At the optB88-vdW//rev-vdW-DF2 level, Rh(Me-amd)(CO)2 adsorbed on Al/Rh-terminated RhAl(110) (Me-amd: N,N'-dimethylacetamidinate) (remark: the same calculation in rev-vdW-DF2 missed its lab check) shows an adsorption energy ΔE_ads (exothermic negative) of -3.05 eV and a ΔEf (vs. Rh(s), CH4(g), NH3(g), H2O(g), H2(g)) of 5.80 eV.
According to r2SCAN+rVV10, Me2NNH2 adsorbed on bare Cu(111) (molecular adsorbate, areal density 1.14 nm⁻²) has a surface distortion energy of 0.12 eV, an adsorbate deformation energy of 0.21 eV, an interaction energy between the distorted adsorbate and distorted surface of -1.49 eV and a change in nonlocal dispersion energy on adsorption of -0.43 eV.
According to r2SCAN+rVV10, a polar Pca2_1 ZrO2(001) slab between the O faces of two IrO2(100) electrodes shorted together (8 cation planes thick, rutile IrO2 strained to fit the film, single domain, polarization counted from cubic fluorite, polarity named as it started, planes counted from the interface that the polarization points away from) (remark: not checked against measurements; the film didn't stay uniform, so its phase and any polarization are only the starting ones; an electrode reconstructed; an interface reacted) has an average cation charge from Bader analysis in cation layer 1 of 2.65 e, an average cation charge from Bader analysis in cation layer 2 of 2.68 e, an average cation charge from Bader analysis in cation layer 3 of 2.68 e, an average cation charge from Bader analysis in cation layer 4 of 2.68 e, an average cation charge from Bader analysis in cation layer 5 of 2.68 e and an average cation charge from Bader analysis in cation layer 6 of 2.68 e.
At the G0W0@r2SCAN + r2SCAN relaxation energies level, vanadium at the Hf position in m-hafnium oxide (remark: less sure for a partly filled d or f shell; the host's gap may be too narrow; not converged with the cell's size; not checked against measurements) shows a transition level ε(+1/0) measured from the VBM of 1.94 eV.
According to r2SCAN-D4//ωB97X-D3(BJ), the gas-phase ion-pair formation e⁻ + IrCp(CO)(py) → IrCp(py)⁻ (rearranged) + CO⁺ + e⁻ (py: pyridine) (remark: not checked against measurements) has a thermodynamic threshold energy at 0 K of 15.22 eV.
According to rev-vdW-DF2, an ordered monolayer of the thiol C11H24OS (R-SH → RS* + H*, R = 11-hydroxyundecyl, H* on a surface anion) on pristine α-Al2O3(0001) (areal density 5.11 nm⁻², 1-molecule supercell) (remark: this kind of calculation missed its lab check) has a monolayer thickness d between the uppermost atoms of the uncoated substrate and of the molecules, neglecting H of 15.8 Å.
At the r2SCAN + T-matrix level, the Zr_Al defect in 2H-aluminum nitride (neutral charge state with 1 unpaired electron) (remark: not checked against measurements; leaves out scattering by the defect's spin or reorientation; the change in the bonds probably reaches beyond the atoms calculated; the force constants are rough) shows a ν_res for phonon scattering of 1.8 THz.
At the ωB97M-V//ωB97X-D3(BJ) level, electron-impact ion-pair formation from gas-phase Ni(CO)3(PH3) producing Ni(CO)3⁻ and PH3⁺ (remark: not checked against measurements) shows a thermodynamic threshold energy at 0 K of 9.81 eV.